Formula & Space group & System & Functional & Remark & Result \\
\hline
HCOOH* dissociation to COOH* + H* on O/Mo(110) with 6.2 O atoms/nm² & - & cell cross-section 1.12 nm^2 & harmonic transition-state theory on RPBE//rev-vdW-DF2 & the barrier may be too high, as the path starts above the reactants' lowest state; the layer rearranges into a higher form than its reference, and a lower one may exist; any barrier to entering the layer is left out & common logarithm of the reaction probability per surface collision from the gas phase at 300 °C, layer blocking not included -5.4 \\
W & Im-3m & Ca on W's site & LAK + defect scattering theory & spin-orbit coupling would change it & specific residual resistivity (dilute limit) 10.2 μΩ cm per at.% \\
F-covered α-cristobalite SiO$_2$(101) (4.9 F atoms/nm²) & - & recoil ejection of O from the surface, 1.63 nm² slab at 0 K, O launched at 11.92 eV along the outward normal from 1.42 Å below the top atom, 2 bonds to substrate Si, single run & r²SCAN molecular dynamics & - & sphere-integrated magnetic moment on the O after 92.49 fs 1.57 μ_B; sphere-integrated magnetic moment on the O after 128.42 fs 1.57 μ_B \\
short-circuited TaN(111)/HfO$_2$(001)/TaN(111) capacitor with a polar Pca2_1 film and Ta-terminated electrodes & - & 8 cation monolayers, rocksalt TaN epitaxially strained to the ferroelectric, atomically sharp interfaces, monodomain, P referenced to the Fm-3m fluorite phase & RPBE on r²SCAN+rVV10 geometries & the same calculation in HSE06 missed its lab check; an electrode reconstructed & n-type SBH (polarization away from the interface) 1.17 eV; electron Schottky barrier height with polarization pointing toward the interface 1.80 eV; hole injection barrier at the electrode from which the polarization points away 3.43 eV; φ$_{Bp}$ at the interface where P points from the film into the electrode 2.80 eV \\